{"formula": "LaAgMo2O8", "sg": "I-4", "case": "external pressure of 10 GPa", "xc": "GGA-PBEsol", "cell volume per atom [Å³/atom]": 12.3}